Calculated properties

We ran PBE on a PtPdSi2(010) slab (P2_1/m, #11) (thickness t = 7.2 Å) and found that its surface energy γ is 1.4 J/m2.
When a (110)-oriented surface of tiemannite (HgSe) (thickness t = 6.5 Å) is calculated with r2SCAN, the surface energy γ is 0.2 J/m2.
When a rutile MgF2(110) slab (P4_2/mnm, #136) (thickness t = 13.1 Å) is calculated with LDA (remark: doubtful: it includes the strain energy of another functional's geometry), the surface energy γ is 0.9 J/m2.
When a PdNiSi2(001) slab (P2_1/m, #11) (thickness t = 5.8 Å) is calculated with PBE (remark: doubtful: it includes the strain energy of another functional's geometry), the surface energy γ is 1.7 J/m2.
When a ScVB2(010) slab (P2_1/m, #11) (thickness t = 6.1 Å) is calculated with PET-OMat-S (machine-learned potential), the surface energy γ is 2.5 J/m2.
When an ordered Ga0.2Al0.8As(010) slab (Imm2, #44) (thickness t = 10.1 Å) is calculated with PBE (remark: doubtful: it includes the strain energy of another functional's geometry), the surface energy γ is 0.7 J/m2.
We ran PBE on the (001) surface of NaBiO2 (C2/c) (7.2 Å film) and found that its surface energy γ is 0.3 J/m2.
We ran PBEsol on the (001) surface of Zr2N (P42/mnm) (6.6 Å film) and found that its surface energy γ is 2.4 J/m2.